Simulation summary

r²SCAN gives MnZn4Ga8 (Immm) (remark: doubtful: the cell and its end members may not have kept one structure) a mixing energy relative to MnGa12 and MnZn12 in the Im-3 structure of -8.071 meV atom⁻¹.